Calculated properties

crystal; symmetry; method; result
ScAl4As3Se3; No. 25; DFT (r2SCAN); mean distance from Sc to its 4 nearest neighbours 2.624 Å
YScNb3C4; Cm; DFT (r2SCAN); "mean distance from Sc to its 4 nearest neighbours 2.323 Å; mean distance from Y to its 4 nearest neighbours 2.419 Å"